DFT results

HSE predicts that the strontium oxide SrO₂ [Immm] (5 GPa) has a longest distance from Sr to its first shell of neighbours of 2.527 Å and a change in volume of -5.357 %.
HSE predicts that the barium strontium cadmium arsenide BaSrCdAs₂ [Cmc2₁] (-3% (001) biaxial strain) has a longest distance from Sr to its first shell of neighbours of 3.621 Å and a strain normal to the (001) plane of 3.170 %.